Calculated properties

crystal; case; functional; remark; result
low-density a-InGaZnO4 model with ρ = 5.24 g·cm⁻³; O atom (bonded to 1 Ga and 2 Zn at 1.80 to 1.94 Å), sample 8, generated by quenching, no defect introduced; DFT-r2SCAN; "such values missed their lab check; a learned potential made the glass"; "C_Q (e²qQ/h) of ¹⁷O 4.80 MHz; EFG asymmetry parameter η 0.27"
amorphous In-Ga-Zn oxide (In:Ga:Zn = 1:3:6); "O atom (bonded to 2 Ga and 1 Zn; 2.87 Å from the defect) at an O vacancy holding one H (charge +1; as H on metal; the missing O was bonded to 1 In, 2 Ga and 1 Zn; nearest metals Ga at 1.8 Å, Zn at 1.9 Å, In at 2.6 Å, Ga at 2.9 Å and Ga at 3.3 Å)"; HSE06 on r²SCAN geometries; "such values missed their lab check; a learned potential made the glass; includes a lasting rearrangement of the glass"; C_Q (e²qQ/h) of ¹⁷O 5.35 MHz
amorphous Ga-Zn oxide (Ga:Zn = 2:1); "O atom (bonded to 2 Ga and 2 Zn; 2.88 Å from the defect) at an O vacancy holding one H (charge +1; as H on metal; the missing O was bonded to 2 Ga and 1 Zn; nearest metals Ga at 1.8 Å, Zn at 2.0 Å, Ga at 2.5 Å, Zn at 3.1 Å and Ga at 3.3 Å)"; DFT-r2SCAN; "such values missed their lab check; a learned potential made the glass"; "C_Q (e²qQ/h) of ¹⁷O 4.34 MHz; EFG asymmetry parameter η 0.13"
amorphous phase of In-Ga-Zn-O with 3:2:1 cation stoichiometry; O atom (bonded to 3 In and 1 Zn at 2.01 to 2.20 Å), sample 1, generated by quenching, no defect introduced; LAK on r²SCAN geometries; "such values missed their lab check; a learned potential made the glass"; C_Q (e²qQ/h) of ¹⁷O 2.78 MHz
amorphous phase of In-Ga-Zn-O with 4:2:3 cation stoichiometry; O atom (bonded to 2 In and 1 Ga at 1.84 to 2.23 Å), sample 2, generated by quenching, no defect introduced; LAK on r²SCAN geometries; "such values missed their lab check; a learned potential made the glass; the sign means little, as η is near 1"; C_Q (e²qQ/h) of ¹⁷O 4.30 MHz
amorphous phase of In-Ga-Zn-O with 2:2:1 cation stoichiometry; O atom (bonded to 2 In, 1 Ga and 1 Zn at 1.84 to 2.60 Å), sample 7, generated by quenching, no defect introduced; DFT-r2SCAN; "such values missed their lab check; a learned potential made the glass; the sign means little, as η is near 1"; "C_Q (e²qQ/h) of ¹⁷O -4.26 MHz; EFG asymmetry parameter η 0.96"
a-In-Zn-O (cation ratio In:Zn = 1:2); O atom (bonded to 1 In and 3 Zn at 1.91 to 2.21 Å), sample 2, generated by quenching, no defect introduced; DFT-r2SCAN; "such values missed their lab check; a learned potential made the glass"; "C_Q (e²qQ/h) of ¹⁷O 4.80 MHz; EFG asymmetry parameter η 0.29"
amorphous phase of In-Ga-Zn-O with 1:3:2 cation stoichiometry; "O atom (bonded to 1 Ga and 2 Zn; 2.76 Å from the defect) at an O vacancy holding one H (charge +1; as H on metal; the missing O was bonded to 1 In, 1 Ga and 1 Zn; nearest metals Zn at 1.8 Å, In at 2.2 Å, Ga at 2.7 Å, Zn at 3.3 Å and Zn at 3.7 Å)"; HSE06 on r²SCAN geometries; "such values missed their lab check; a learned potential made the glass"; C_Q (e²qQ/h) of ¹⁷O 4.15 MHz